Simulation summary

Compound	Case	Method	Remark	Result
the transition state of the gas-phase oxidative addition MoHCp(CO)2 + CH3OH → MoH2(CH3O)Cp(CO)2	singlet path	ωB97X-D3(BJ)	-	distance between the O and H atoms of the bond being broken 1.48 Å; Mayer bond order of the breaking O–H bond 0.23; forming Mo–O bond length 2.16 Å; Mayer bond index for the forming Mo-O bond 0.55; forming Mo–H bond length 1.69 Å; Mayer bond index for the forming Mo-H bond 0.56
gas-phase oxidative addition Ir(EtCp)(CO) + H2O → IrH(EtCp)(OH)(CO)	-	ωB97X-D3(BJ)	-	internuclear distance R(O-H) of the ruptured bond in the reaction product 2.47 Å; Mayer bond order of the broken O-H bond in the product 0.00; length of the newly formed Ir–O bond in the product 2.03 Å; BO_Mayer(Ir–O) of the new bond in the product 0.75; length of the newly formed Ir–H bond in the product 1.58 Å; BO_Mayer(Ir–H) of the new bond in the product 0.88
bimolecular oxidative-addition reaction between Rh(CH2CHCH2)(CO)2(g) and CH3OH(g) producing RhH(CH2CHCH2)(CH3O)(CO)2(g)	-	ωB97X-D3(BJ)	the path may end in a higher isomer of the product	internuclear distance R(O-H) of the ruptured bond in the reaction product 3.66 Å; Mayer bond order of the broken O-H bond in the product 0.06; length of the newly formed Rh–O bond in the product 2.09 Å; BO_Mayer(Rh–O) of the new bond in the product 0.66; length of the newly formed Rh–H bond in the product 1.57 Å; BO_Mayer(Rh–H) of the new bond in the product 0.82